- Ta3NbOs2 in Cmmm: r²SCAN V/N 16.4 Å³/atom
- Nb3CrFe8 in R3m: r²SCAN main component V_zz of the EFG tensor at Cr 0.31 ×10²¹ V/m², EFG asymmetry (Cr) 0.00, size of the Cr NMR quadrupolar coupling C_Q 1.11 MHz, maximum chromium nuclear quadrupole resonance (NQR) frequency 0.554 MHz
- Sc12Cu6Ga in Im-3: r²SCAN heat of formation -0.23 eV atom⁻¹
- TiNiGe half-Heusler: r2SCAN + spin-orbit coupling split-off energy Δ_so 0.035 eV, magnitude of the valence-band spin splitting 0.00 meV, energy separation of the spin-split conduction bands 0.00 meV, CB spin-splitting coefficient α 0.08 eV Å